Simulation summary

With DFT-r2SCAN, we obtain for an O atom (bonded to 2 In and 1 Ga; to 3 In and 1 Ga without the defect; 2.52 Å from the defect) at interstitial H (charge -1; as a hydroxyl; nearest metals In at 2.4 Å, In at 2.5 Å, In at 2.5 Å, In at 2.6 Å and Ga at 3.0 Å) in a-In-Ga-O (cation ratio In:Ga = 2:1) (remark: not checked against measurements; a learned potential made the glass; metals trap two of the electrons, and in HSE06 such forms are almost never as stable as charge +1; includes a lasting rearrangement of the glass; without the cell's charged background, about 0.2 eV higher per unit of positive charge; with the core hole its sign may differ) an initial-state contribution to the O 1s binding energy shift from the average over O atoms in the defect-free film of -0.31 eV and a defect-induced initial-state shift in the O 1s binding energy of the same atom of -0.25 eV.